Computed values

the learned potential PET-MAD (on structures that it relaxed and DFT didn't) predicts that CsAs$_{4}$O$_{6}$F (space group P1) (ion: Cs, by: vacancy) has a vacancy-mediated Cs migration barrier (MLIP) of 0.44 eV.